Calculations on CdZn3S2Se2 (P3m1) with SevenNet-l3i5 (machine-learned potential) yield a cell volume per atom of 23.3 Å³ per atom. Calculations on AgPd2 (No. 63) (at a pressure of 8 GPa) with DFT-PBE yield a cell volume per atom of 15.3 Å³ per atom. Calculations on AlB3N3P (No. 156) (at a pressure of 0.5 GPa) with DFT-PBE yield a near-Fermi-level density of states (DOS, window half-width ≈ 0.2 eV) of 0.092 states/eV per atom. Calculations on rhombohedral NbKO3 (No. 160) with DFT-PBE yield a static relative permittivity of 27.6. Measurements on NbKO3 (Amm2) find a static permittivity of 700 (293 K, approximate value).